Zn2BaSb2 (space group Pnma), (101) face
functional: r²SCAN+rVV10
surface energy: 0.7 J/m²

Lu2AsTe (space group P63/mmc), (20-21) face
functional: r²SCAN+rVV10
surface energy: 1.2 J/m²

Mo3V2H (space group I-4m2), (110) face
functional: r²SCAN
surface energy: 2.9 J/m²

OsReTa2HfB2 (space group Amm2), (017) face
functional: r²SCAN
surface energy: 3.3 J/m²

BaNbVO6 (space group Pmc21), (001) surface
functional: r²SCAN+rVV10
surface energy: 0.9 J/m²

molybdenum disilicide (MoSi2) (space group Cccm), (001) face
functional: r²SCAN
surface energy: 2.2 J/m²

Ca2TiO4 (space group Fd-3m), (100) surface
functional: r²SCAN
surface energy: 0.9 J/m²

Al3ZnAs3S (space group Pmn21), (010) face
functional: r²SCAN
surface energy: 0.5 J/m²

manganese(II) titanate (MnTiO3) (space group Pnma), (121) face
functional: r²SCAN+U
surface energy: 1.2 J/m²

ZnMoAs2 (space group R3m), (10-11) face
functional: r²SCAN
surface energy: 0.7 J/m²

Al2CuSi2As5 (space group C2), (11-1) face
functional: r²SCAN
remark: may be polar
surface energy: 0.9 J/m²

lead magnesium tungstate (Pb2MgWO6) (space group Pa-3), (110) face
functional: r²SCAN
surface energy: 0.8 J/m²

LiBeSb (space group P63mc), (11-20) surface
functional: r²SCAN+rVV10
surface energy: 0.9 J/m²

InSi8P (space group R3m), (0001) surface
functional: r²SCAN
remark: may be polar
surface energy: 1.2 J/m²

HgAg2GeTe4 (space group I-4), (101) face
functional: r²SCAN+rVV10
surface energy: 0.3 J/m²

Hf5Ga2Sc2O16 (space group C2/m), (40-1) face
functional: r²SCAN
surface energy: 1.2 J/m²

Ga4Mn12Na4K3As12Te4 (space group P-3m1), (0001) face
functional: r²SCAN
surface energy: 0.3 J/m²

Sn2Sr6NF (space group Fm-3m), (110) face
functional: r²SCAN
surface energy: 0.8 J/m²

C15 V2Ta (space group Fd-3m), (100) face
functional: r²SCAN+rVV10
surface energy: 3.3 J/m²

Cu2BaO4 (space group I41/a), (001) face
functional: r²SCAN+rVV10
remark: may be polar
surface energy: 1.6 J/m²

BiPbCs (space group C2221), (100) face
functional: r²SCAN
surface energy: 0.2 J/m²

Ti12La2Ba9O36 (space group P3m1), (11-20) face
functional: r²SCAN
surface energy: 1.1 J/m²

Sc2Li2O (space group Fd-3m), (110) face
functional: r²SCAN+rVV10
surface energy: 0.8 J/m²

Ga2ZnLi4 (space group R3m), (11-20) face
functional: r²SCAN
surface energy: 0.8 J/m²